Computed values

trigonal MoTaC₂ in P3̄m1
functional: DFT (PBEsol)
resistivity times mean free path, ρλ (mean over directions): 8.999 10⁻¹⁶ Ω m²
resistivity times mean free path, ρλ (in the basal plane): 8.817 10⁻¹⁶ Ω m²
resistivity times mean free path, ρλ (along c): 9.385 10⁻¹⁶ Ω m²
Poisson's ratio (Hill average): 0.248
longitudinal speed of sound in a polycrystal: 7.259 km/s
transverse speed of sound in a polycrystal: 4.202 km/s

Ir2RhAg in P3m1
functional: DFT (PBEsol)
resistivity times mean free path, ρλ (mean over directions): 5.887 10⁻¹⁶ Ω m²
resistivity times mean free path, ρλ (in the basal plane): 5.177 10⁻¹⁶ Ω m²
resistivity times mean free path, ρλ (along c): 8.110 10⁻¹⁶ Ω m²
Poisson's ratio (Hill average): 0.315
longitudinal speed of sound in a polycrystal: 4.921 km/s
transverse speed of sound in a polycrystal: 2.559 km/s

rhombohedral elemental antimony in R3̄m, uniaxial strain ε = -1% along [11̄00]
functional: DFT (PBEsol)
resistivity times mean free path, ρλ (mean over directions): 78.38 10⁻¹⁶ Ω m²
energy relative to the unstrained cell: 0.598 meV/atom
uniaxial stress, positive in tension: -0.620 GPa

hcp cadmium metal
functional: DFT (PBEsol)
remark: doubtful: the k-mesh, or the interpolation on it, may be too coarse
resistivity times mean free path, ρλ (mean over directions): 10.63 10⁻¹⁶ Ω m²
resistivity times mean free path, ρλ (in the basal plane): 11.55 10⁻¹⁶ Ω m²
resistivity times mean free path, ρλ (along c): 9.165 10⁻¹⁶ Ω m²
Poisson's ratio (Hill average): 0.420
longitudinal speed of sound in a polycrystal: 2.836 km/s
transverse speed of sound in a polycrystal: 1.052 km/s
lab value: Poisson's ratio = 0.3 (hexagonal, polycrystal), longitudinal speed of sound = 2.8 km/s, transverse speed of sound = 1.5 km/s (293 K, isotropic solid)

TaVC in P3m1
functional: DFT (PBEsol)
resistivity times mean free path, ρλ (mean over directions): 26.14 10⁻¹⁶ Ω m²
resistivity times mean free path, ρλ (in the basal plane): 27.45 10⁻¹⁶ Ω m²
resistivity times mean free path, ρλ (along c): 23.88 10⁻¹⁶ Ω m²
Poisson's ratio (Hill average): 0.281
longitudinal speed of sound in a polycrystal: 6.148 km/s
transverse speed of sound in a polycrystal: 3.391 km/s

rhombohedral AuAlGa in R3̄m, 2/2 SL
functional: r2SCAN meta-GGA
resistivity times mean free path, ρλ (mean over directions): 10.11 10⁻¹⁶ Ω m²
resistivity times mean free path, ρλ (in the basal plane): 10.13 10⁻¹⁶ Ω m²
resistivity times mean free path, ρλ (along c): 10.09 10⁻¹⁶ Ω m²
Poisson's ratio (Hill average): 0.361
longitudinal speed of sound in a polycrystal: 4.144 km/s
transverse speed of sound in a polycrystal: 1.931 km/s

trigonal HfTaC₂ in P3̄m1
functional: DFT (PBEsol)
resistivity times mean free path, ρλ (mean over directions): 12.68 10⁻¹⁶ Ω m²
resistivity times mean free path, ρλ (in the basal plane): 12.32 10⁻¹⁶ Ω m²
resistivity times mean free path, ρλ (along c): 13.47 10⁻¹⁶ Ω m²
Poisson's ratio (Hill average): 0.241
longitudinal speed of sound in a polycrystal: 6.116 km/s
transverse speed of sound in a polycrystal: 3.574 km/s

TiVC in R3m
functional: DFT (PBEsol)
resistivity times mean free path, ρλ (mean over directions): 8.750 10⁻¹⁶ Ω m²
resistivity times mean free path, ρλ (in the basal plane): 9.535 10⁻¹⁶ Ω m²
resistivity times mean free path, ρλ (along c): 7.513 10⁻¹⁶ Ω m²
Poisson's ratio (Hill average): 0.384
longitudinal speed of sound in a polycrystal: 6.833 km/s
transverse speed of sound in a polycrystal: 2.968 km/s

tetragonal TiMo₂ in I4/mmm
functional: r2SCAN meta-GGA
resistivity times mean free path, ρλ (mean over directions): 7.763 10⁻¹⁶ Ω m²
resistivity times mean free path, ρλ (in the basal plane): 6.245 10⁻¹⁶ Ω m²
Poisson's ratio (Hill average): 0.306
longitudinal speed of sound in a polycrystal: 6.181 km/s
transverse speed of sound in a polycrystal: 3.266 km/s
elastic Debye temperature: 434.1 K

tetragonal NiCuAl₂ in P4/mmm
functional: DFT (PBEsol)
resistivity times mean free path, ρλ (mean over directions): 10.89 10⁻¹⁶ Ω m²
resistivity times mean free path, ρλ (in the basal plane): 10.07 10⁻¹⁶ Ω m²
resistivity times mean free path, ρλ (along c): 13.02 10⁻¹⁶ Ω m²
Poisson's ratio (Hill average): 0.304
longitudinal speed of sound in a polycrystal: 6.402 km/s
transverse speed of sound in a polycrystal: 3.399 km/s

NiRhAl2 in P4/mmm
functional: r2SCAN meta-GGA
resistivity times mean free path, ρλ (mean over directions): 11.15 10⁻¹⁶ Ω m²
resistivity times mean free path, ρλ (in the basal plane): 11.59 10⁻¹⁶ Ω m²
resistivity times mean free path, ρλ (along c): 10.38 10⁻¹⁶ Ω m²
Poisson's ratio (Hill average): 0.298
longitudinal speed of sound in a polycrystal: 6.629 km/s
transverse speed of sound in a polycrystal: 3.557 km/s

trigonal TaNbSi in P3m1
functional: DFT (PBEsol)
resistivity times mean free path, ρλ (mean over directions): 12.68 10⁻¹⁶ Ω m²
resistivity times mean free path, ρλ (in the basal plane): 11.24 10⁻¹⁶ Ω m²
resistivity times mean free path, ρλ (along c): 17.03 10⁻¹⁶ Ω m²
Poisson's ratio (Hill average): 0.394
longitudinal speed of sound in a polycrystal: 4.796 km/s
transverse speed of sound in a polycrystal: 2.009 km/s